Calculated properties

We ran HISS on Cu on Zn's site next to a vacancy of O in wurtzite ZnO (P63mc) (net spin 0 μB at charge +1 and 1 μB at charge 0) (remark: a lower electronic state was found; one charge is never the lowest (negative U); from an extrapolated curve; such values missed their lab check) and found that its relaxation energy (charge 0, from the geometry of charge +1) is 3.30 eV.
We ran DFT-r2SCAN on Se_C in diamond (carbon) (total magnetic moment 1 μB for q = +1 and 0 μB for q = 0) (remark: such values missed their lab check) and found that its relaxation energy (charge +1, from the geometry of charge 0) is 0.37 eV, its Huang Rhys factor (charge +1, from the geometry of charge 0) is 7.4, its effective phonon energy (charge +1, along the +1/0 configuration coordinate) is 50 meV, its relaxation energy (charge 0, from the geometry of charge +1) is 0.34 eV, its Huang Rhys factor (charge 0, from the geometry of charge +1) is 6.5 and its effective phonon energy (charge 0, along the +1/0 configuration coordinate) is 53 meV.